## AlCuRu (P4/nmm)
optB88-vdW results
calculated VBM–CBM gap: 0.00 eV

## Ag$_2$MgGeSSe$_3$ (Cm)
HLE17 results
calculated VBM–CBM gap: 1.06 eV